Simulation summary

GeTe, (11-20) film, about 13 Å thick, with Pb for the outermost Ge | HSE | electron affinity 3.58 eV
trigonal BiSbI6 (space group #149), 2D form, number of layers: 2 | PBE0@PBE | electron affinity 3.48 eV
fcc gold(111) surface, t_film = 7.1 Å | GGA-PBEsol | surface energy 0.96 J/m2; vs experiment: Au (Fm-3m): mean surface energy = 1.4 J/m² (solid-vapor)
monoclinic ordered Li2Ge0.5Si0.5S3 (space group #8) | GGA-PBE | energy of formation -0.99 eV/atom
cubic ordered Ta0.25Nb0.75 (space group #225) | PET-OMAD-S (machine-learned potential) | transverse speed of sound in a polycrystal 1.386 km/s | elastic Debye temperature 180.4 K
Th2N2Se (space group I4/mmm) | r2SCAN+D3(BJ)-ATM | calculated widest gap near the Fermi level 2.281 eV | calculated gap between filled and empty levels 2.281 eV
rhombohedral ordered Sc0.4In0.4Ga0.2N (space group #160), point defect V_In^0 (site 2 of 2), 30-atom cell, chemical potentials of the pure elements | MACE-MPA-0 (machine-learned potential) | defect formation energy 1.56 eV
trigonal PtSeTe(11-20) surface (space group #156), t_film = 7.9 Å | GGA-PBEsol | work function 4.99 eV